Computed values

| Compound | Symmetry | Theory | Energy relative to anatase [meV/atom] |
|---|---|---|---|
| titanium(IV) oxide(B) | C2/m, No. 12 | LDA | 7.29 |